Simulation summary

Task: estimate the DD-RSH-CAM result for the hydrogen interstitial in normal spinel MgAl₂O₄ (remark: a lower state may be missing; the host's gap may be too wide; this method missed its lab check).
Answer: transition level above valence band (+1/-1) 6.56 eV and transition level below conduction band (+1/-1) 2.68 eV

Q: What does HSE06 at r²SCAN's lattice give for a carbon–carbon defect pair (C_O–C_O) in corundum (Al₂O₃) (defect charge -1, C1 point symmetry)?
A: The bond length C-C (at the defect) is 1.591 Å.

Task: estimate the B3LYP-D4/C-PCM result for the fourth transition state in the aqueous cleavage of the Ge-O bond of Ge(OH)2F-OSiH3 (a cluster model of SiGe's oxide) by water (3 further explicit waters, in pure water, associative path; at this point: Ge-O breaks).
Answer: Ge-O distance (bond to the leaving group) 2.612 Å and magnitude of the imaginary frequency 80 cm-1

Task: estimate the r2SCAN result for an O atom (bonded to 3 In and 1 Zn; 2.65 Å from the defect) at interstitial H (charge -1; as H on metal; nearest metals In at 2.0 Å, In at 2.0 Å, Zn at 2.4 Å, Zn at 2.9 Å and In at 3.1 Å) in amorphous InGaZnO₄ with a low mass density of 5.53 g cm⁻³ (remark: not checked against measurements; a learned potential made the glass; usually not the lowest form at this charge; without the cell's charged background, about 0.2 eV higher per unit of positive charge; with the core hole its sign may differ).
Answer: initial-state O 1s binding-energy shift (relative to its element's mean in the defect-free film) 0.16 eV and initial-state O 1s binding-energy shift (relative to the same atom without the defect) -0.24 eV

Q: What does ωB97M-V//r²SCAN+rVV10 give for the reaction Ni* + 2 Cl* + CH3OH(g) → Ni vacancy + NiCl(OCH3)(g) + HCl(g) at a top Ni atom (originally bonded to 5 Cl) on (101̄4) surface of NiCl₂ (surface area of 1.44 nm² per cell) (remark: r2SCAN+rVV10 missed its lab check on which materials etch)?
A: The overall reaction energy per atom removed is 4.19 eV.

Task: estimate the rev-vdW-DF2//PBE0-D3(BJ) result for the gas-phase reaction AlH2Cp → AlH2 + Cp (remark: not checked against measurements).
Answer: reaction enthalpy at 298 K 316.7 kJ/mol

Task: estimate the r2SCAN result for the recoil ejection of SiCl from the surface of Si(100)-(2×1), with one H on each dimer atom, then modified (H replaced by Cl: 6.8 per nm²) (kick along the outward normal to the group SiCl as a whole, which has 3 Si-Si bonds to the surface and whose Si lies 1.94 Å below the highest atom, 1.18 nm² cell at 0 K).
Answer: mean length of its Si-Si bonds to the surface (before the kick) 2.37 Å, Si-Cl bond length within the group (before the kick) 2.06 Å and total Bader charge of the group (before the kick) -0.05 e

Q: What does rev-vdW-DF2 give for a Rh adatom on bare NiAl(110) (remark: the same calculation in r2SCAN+rVV10 missed its lab check on metal adatoms)?
A: The adsorption energy from the free atom (negative if bound) is -4.983 eV.

Q: What does r²SCAN-D4//ωB97X-D3(BJ) give for the gas-phase dissociative electron attachment e⁻ + BCl3(OMe2) → BCl3⁻ + Me2O (remark: not checked against measurements)?
A: The thermochemical threshold energy at 0 K is -0.20 eV.

Q: What does rev-vdW-DF2 give for CH3C(CH3)NC(CH3)N adsorbed on Co/Si-terminated CoSi(100)?
A: The net Bader charge on the adsorbate is -1.10 e, the work function change on adsorption (one adsorbate per 1.17 nm²) is -0.78 eV and the highest harmonic wavenumber of the adsorbate is 3049 cm-1.

Task: estimate the dielectric-dependent range-separated hybrid r²SCAN result for As on Se's site in free-standing monolayer InSe (remark: such values missed their lab check).
Answer: transition level above valence band (+1/0) 0.41 eV, transition level below conduction band (+1/0) 2.77 eV, transition level relative to the vacuum level (+1/0) -6.54 eV, transition level above valence band (0/-1) 1.56 eV, transition level below conduction band (0/-1) 1.61 eV and transition level relative to the vacuum level (0/-1) -5.38 eV

Q: What does r²SCAN ΔSCF on r²SCAN+rVV10 geometries give for a Cl atom (bonded to Ta; accepting an H bond from N; one of 4 alike) of intact adsorbed TaCl5 on β-Si₃N₄(0001) termination carrying 6.0 NH₂ + 6.0 NH per nm² (adsorbed at a surface density of 0.67 × 10¹⁴ per cm²) (remark: not checked against measurements; a bond of the surface opens)?
A: The core-level Cl 2p3/2 binding-energy shift (relative to Cl bonded to Ta in gaseous TaCl5, 2.27 Å from its heavy neighbour) is -4.24 eV, the initial-state part of the Cl 2p3/2 shift (relative to Cl bonded to Ta in gaseous TaCl5, 2.27 Å from its heavy neighbour) is -3.22 eV and the final-state (screening) part of the Cl 2p3/2 shift (relative to Cl bonded to Ta in gaseous TaCl5, 2.27 Å from its heavy neighbour) is -1.02 eV.

Task: estimate the PBE0-D3(BJ)//ωB97X-D3(BJ) result for the gas-phase dissociative electron attachment e⁻ + CuCl(NMe3) → Cu(NMe3)⁻ (as loosely held pieces) + Cl (remark: not checked against measurements).
Answer: thermochemical threshold energy at 0 K 4.22 eV

Q: What does scalar-relativistic MP2 give for a free pair of neutral yttrium and rhenium atoms (ΔE = E_pair − ΣE_atom, lowest electronic state identified) (remark: not checked against measurements; lacks spin-orbit coupling, which matters here; less sure, as one determinant describes the pair poorly)?
A: The interaction energy (2 Å apart) is -1.675 eV.

Q: What does ωB97M-V//ωB97X-D3(BJ) give for the gas-phase dissociation SnMe(NH2)2⁺ → SnMe(NH2)⁺ + NH2 (remark: not checked against measurements)?
A: The dissociation energy at 0 K is 3.33 eV.

Q: What does r2SCAN give for an O atom (bonded to 4 In; 2.92 Å from the defect) at interstitial H (charge -1; as a hydroxyl; nearest metals In at 2.4 Å, Zn at 2.5 Å, In at 2.5 Å, In at 2.8 Å and In at 2.9 Å) in a-In–Ga–Zn–O with cation ratio In:Ga:Zn = 4:1:1 (remark: not checked against measurements; a learned potential made the glass; metals trap two of the electrons, and in HSE06 such forms are almost never as stable as charge +1; includes a lasting rearrangement of the glass; without the cell's charged background, about 0.2 eV higher per unit of positive charge; with the core hole its sign may differ)?
A: The initial-state O 1s binding-energy shift (relative to its element's mean in the defect-free film) is 0.29 eV and the initial-state O 1s binding-energy shift (relative to the same atom without the defect) is -0.33 eV.

Q: What does rev-vdW-DF2 give for the band of the scissor of CH2 bonded to C and Zn (one mode per cell) at the reacting site after the step O-H* + ZnEt2 → O-ZnEt* + C2H6 on hydroxylated monoclinic HfO₂(1̄11) with terminal and bridging OH densities of 2.3 and 2.3 nm⁻² respectively (in-plane cell area of 1.3 nm²) (remark: such values missed their lab check in r2SCAN+rVV10; the product may have lower forms)?
A: The harmonic wavenumber is 1408 cm-1.

Task: estimate the r2SCAN result for the bcc Mo Σ11 (113)[11̄0] symmetric tilt grain boundary containing O (most energetically favourable site, 1 impurity atom per 0.99 nm²).
Answer: shortest O-Mo distance from the solute 2.06 Å, Bader charge of the O solute -1.24 e and Voronoi volume of the O solute 12.3 Å³

Q: What does r²SCAN on HSE06 geometries give for a phosphorus–vacancy defect pair (P_Ge–V_Si) in zinc blende Si₀.₅Ge₀.₅ (space group No. 216) (an ordered alloy, charge 0, spin 1/2, about Cs symmetry, nucleus: Ge with 3 Si at 2.41 to 2.50 Å, 3.64 Å from the atom with the most spin, mean of 2 alike)?
A: The net spin on the atom (in its Voronoi cell) is 0.031 electrons.

Task: estimate the PW6B95-D3(BJ)//ωB97X-D3(BJ) result for the product complex of the gas-phase protolysis Ru(EtCp)(dmpd) + HCl → Ru(EtCp)Cl + Hdmpd (singlet; Hdmpd: 2,4-dimethyl-1,3-pentadiene, dmpd: 2,4-dimethylpentadienyl) (remark: not checked against measurements).
Answer: enthalpy at 298 K relative to the separated reactants -62.9 kJ/mol

Q: What does optB88-vdW on rev-vdW-DF2 geometries give for an ordered monolayer of the phosphonic acid C2H7O3P (R-PO(OH)2 → RPO3H* + ½ H2, R = ethyl) on clean Cu(100) (surface density 5.26 molecules per nm², 2 in each cell) (remark: not checked against measurements; a proton has passed between the heads, so the equation gives their average form)?
A: The reaction energy per molecule (from the uncoated surface and the gas, negative if favourable) is -2.00 eV.

Task: estimate the ωB97X-D3(BJ) result for gaseous NiO2⁻ (quartet, anion of: nickel dioxide) (remark: a ground state's spin is unsure).
Answer: Ni-O distance (center to ligand) 1.649 Å and O-Ni-O angle 180 degrees

Task: estimate the r²SCAN+rVV10 result for the reaction Si-H + H2 → Si-H + H2 of one molecule with one Si-H bond in hydrogenated amorphous Si network (H₁₂Si₁₀₈) in which 10% of the atoms are H (at one 1.49 Å bond picked for a low transition state, with the attacked Si bonded to 2 H and 2 Si, and the leaving H to 1 Si) (remark: barely checked against measurements; a learned potential made the glass; other bonds change too; probably about 0.2 eV too low, to judge by coupled cluster on molecules; the highest of 2 saddles; a higher saddle may lie on the way).
Answer: activation barrier (from the molecule's lowest state beside the bond) 2.02 eV

Task: estimate the rev-vdW-DF2 result for the reaction Al(iPr-amd)(C2H5)* → Al(iPr-amd)* + C2H5* on Al/Co-terminated CoAl(110) (iPr-amd: N,N'-diisopropylacetamidinate) (remark: this method missed its lab check).
Answer: activation barrier from the adsorbed reactant 0.09 eV